rev-vdW-DF2 predicts that the band of the Si-O stretch of OH bonded to Si (mixed with the motion of the slab's own bonds; bend of OH bonded to Si; 2 modes per cell) at the reacting site before the step O-SiMe3* + ZnEt2 → O-ZnEt* + SiMe3Et (earlier: SiMe3(NMe2) binds at O-H and loses NMe2 as HNMe2) on SiO2(101) (α-cristobalite, 4.9 single silanols/nm²) (1.6 nm² per periodic cell) has a mean bond distance of the stretching bonds of 1.638 Å.